Calculations on Hf0.5Zr0.5O2:Ge (Pca2₁, Ge on 6.25% of cation sites) ((001) film, 0% epitaxial strain, one Hf15Zr15Ge2O64 SQS supercell) with r2SCAN+rVV10 yield an effective coordination number of Ge of 5.6, a mean bond length of germanium atoms of 1.922 Å, an effective coordination number of Hf of 6.5, a mean bond length of hafnium atoms of 2.120 Å, an effective coordination number of Zr of 6.6 and a mean bond length of zirconium atoms of 2.138 Å.